r²SCAN predicts that Hf2RuTc [No. 225] has a Re εr at 633 nm wavelength of 18 and an imaginary part of the relative permittivity at 633 nm of 16. r²SCAN gives B3Fe2 [No. 194] a Re εr at 633 nm wavelength of 16 and an imaginary part of the relative permittivity at 633 nm of 23. r²SCAN gives ScGe2 [Cmcm] a Re εr at 633 nm wavelength of -4.2 and an imaginary part of the relative permittivity at 633 nm of 18. r²SCAN+rVV10 gives Br6LiSn2 [No. 58] a Re εr at 633 nm wavelength of 5.2 and an imaginary part of the relative permittivity at 633 nm of 0.56. r²SCAN gives V5CoIr4 [P4/mmm] a Re εr at 633 nm wavelength of 8.9 and an imaginary part of the relative permittivity at 633 nm of 33. r²SCAN predicts that Ge3La2PPt4 [No. 6] has a Re εr at 633 nm wavelength of -1.5 and an imaginary part of the relative permittivity at 633 nm of 12. r²SCAN predicts that GeN2SnY4 [No. 187] has a Re εr at 633 nm wavelength of -2.3 and an imaginary part of the relative permittivity at 633 nm of 12. r²SCAN gives Bi2Mg6Rh [No. 189] a Re εr at 633 nm wavelength of -0.55 and an imaginary part of the relative permittivity at 633 nm of 18. r²SCAN predicts that Al2ZnZr2 [No. 12] has a Re εr at 633 nm wavelength of 0.88 and an imaginary part of the relative permittivity at 633 nm of 17. r²SCAN predicts that AlPdScZn [No. 216] has a Re εr at 633 nm wavelength of -8.3 and an imaginary part of the relative permittivity at 633 nm of 13. r²SCAN gives Au2MgPd6 [No. 136] a Re εr at 633 nm wavelength of -9.6 and an imaginary part of the relative permittivity at 633 nm of 17. r²SCAN gives AuDyPb [No. 216] a Re εr at 633 nm wavelength of 12 and an imaginary part of the relative permittivity at 633 nm of 32. r²SCAN gives LaRhIrGa2 [I-4m2] a Re εr at 633 nm wavelength of 0.78 and an imaginary part of the relative permittivity at 633 nm of 22. r²SCAN predicts that MgZr2Pd9 [P4/mmm] has a Re εr at 633 nm wavelength of 19 and an imaginary part of the relative permittivity at 633 nm of 40. r²SCAN predicts that AgCuZr4 [No. 123] has a Re εr at 633 nm wavelength of 0.05 and an imaginary part of the relative permittivity at 633 nm of 24. r²SCAN gives Ba3Ge3In2 [No. 63] a Re εr at 633 nm wavelength of 12 and an imaginary part of the relative permittivity at 633 nm of 21.